[optB86b-vdW] InAl4GaN6 [Cm]: hole effective mass (harmonic mean over directions) = 0.903 m₀
[DFT (PBE)] Li9Bi2Sb [Immm]: hole effective mass (harmonic mean over directions) = 0.221 m₀, Li3Sb–Li3Bi mixing energy (Fm-3m endmembers as reference) = 0.933 meV per atom
[DFT (PBE)] ordered W0.5Mo0.5O3 [Pm], freestanding sheet, 1-layer: hole effective mass (harmonic mean over directions) = 1.185 m₀
[DFT (LDA)] ZrSn2S3Se3 [Cm] (remark: doubtful: the gap is so narrow that the bands may be inverted): hole effective mass (harmonic mean over directions) = 0.379 m₀
[DFT (r2SCAN)] aluminium trifluoride [Pm-3m] (remark: doubtful): hole effective mass (harmonic mean over directions) = 2.226 m₀
[DFT (LDA)] ordered W0.5Mo0.5Te2 [Pmmn] (remark: doubtful): hole effective mass (harmonic mean over directions) = 1.487 m₀
[r²SCAN+D3(BJ)] Sb2SeTe2 [R3m]: hole effective mass (harmonic mean over directions) = 0.226 m₀
[DFT (PBEsol)] diindium pentatelluride [I4/m]: hole effective mass (harmonic mean over directions) = 0.295 m₀, VRH shear modulus G = 15.21 GPa, aggregate Young's modulus Y (VRH) = 36.28 GPa, C11 = 42.22 GPa, C12 = 3.57 GPa, C13 = 8.47 GPa
[SCAN] Na2H8AsPO10 [Pm] (remark: doubtful): hole effective mass (harmonic mean over directions) = 9.038 m₀
[r²SCAN+D3(BJ)] Sn2PtS4Se2 [C2/m]: hole effective mass (harmonic mean over directions) = 0.488 m₀
[DFT (PBE)] YLuO3 [R3c] (remark: doubtful): hole effective mass (harmonic mean over directions) = 1.971 m₀
[rev-vdW-DF2] MoSeTe [P63mc]: hole effective mass (harmonic mean over directions) = 1.176 m₀
[DFT (r2SCAN)] 1T-hafnium(IV) sulfide, freestanding sheet, layer count 2: hole effective mass (harmonic mean over directions) = 0.276 m₀
[DFT (PBE)] ordered Mg0.5Zn0.5Sn0.5Ge0.5N2 [P1]: hole effective mass (harmonic mean over directions) = 0.438 m₀, Zn2SnGeN4–Mg2SnGeN4 mixing energy (Pc endmembers as reference) = -1.373 meV per atom
[DFT (PBEsol)] ordered In0.4Ga0.4Al0.2As0.4P0.6 [Cm]: hole effective mass (harmonic mean over directions) = 0.155 m₀, In2Ga2AlP5–In2Ga2AlAs5 mixing energy (Cm endmembers as reference) = 4.342 meV per atom
[DFT (PBEsol)] Ge3Sn3N8 [P-6] (remark: doubtful): hole effective mass (harmonic mean over directions) = 1.843 m₀
[DFT (LDA)] CdCl2 [P-4m2], sheet, 3 layers: hole effective mass (harmonic mean over directions) = 0.974 m₀
[PBE+U] HfZr3O8 [Amm2] (remark: doubtful): hole effective mass (harmonic mean over directions) = 1.292 m₀
[DFT (PBEsol)] ordered Na2Si0.5Ge0.5S3 [Cm]: hole effective mass (harmonic mean over directions) = 1.550 m₀
[DFT (PBE)] ScNbO4 [Cmc21] (remark: doubtful): hole effective mass (harmonic mean over directions) = 1.720 m₀
[DFT (PBEsol)] ordered Si0.5Ge1.5N2O [P1] (remark: doubtful): hole effective mass (harmonic mean over directions) = 2.506 m₀
[r²SCAN+D3(BJ)] WSeTe [P-3m1], freestanding sheet, layer count 2 (remark: doubtful): hole effective mass (harmonic mean over directions) = 0.522 m₀
[DFT (PBE)] InAl2GaP4 [Cm]: hole effective mass (harmonic mean over directions) = 0.332 m₀, Γ-point frequency of the computational cell's topmost phonon branch = 415.8 1/cm, InGa3P4–InAl3P4 mixing energy (Cm endmembers as reference) = 0.923 meV per atom
[DFT (PBEsol)] ordered Sn0.125Ge0.375Si0.5C [R3m]: hole effective mass (harmonic mean over directions) = 0.461 m₀, SnSiC2–GeSiC2 mixing energy (R3m endmembers as reference) = 17.00 meV per atom
[DFT (PBEsol)] ordered Na0.5Li0.5InTe2 [I422]: hole effective mass (harmonic mean over directions) = 0.435 m₀, Γ-point frequency of the computational cell's topmost phonon branch = 189.9 1/cm
[rev-vdW-DF2] 2H-molybdenum(IV) telluride (remark: doubtful): hole effective mass (harmonic mean over directions) = 1.349 m₀
[DFT (PBE)] ordered AlAs0.6Sb0.4 [R3m]: hole effective mass (harmonic mean over directions) = 0.207 m₀
[DFT (PBEsol)] Na2LiRh3O6 [C2/m] (remark: doubtful): hole effective mass (harmonic mean over directions) = 3.734 m₀
[DFT (r2SCAN)] MgGeBr6 [R3], sheet, 2 layers (remark: doubtful): hole effective mass (harmonic mean over directions) = 0.996 m₀
[DFT (PBEsol)] ordered Hf0.5Zr0.5GeSiN4 [Pm]: hole effective mass (harmonic mean over directions) = 1.496 m₀
[LDA+SOC] MoWSeTe3 [Pmm2]: hole effective mass (harmonic mean over directions) = 0.661 m₀
[DFT (r2SCAN)] ordered Zr0.5Hf0.5Ge0.5Si0.5O4 [Pmmm]: hole effective mass (harmonic mean over directions) = 2.535 m₀, Γ-point frequency of the computational cell's topmost phonon branch = 913.7 1/cm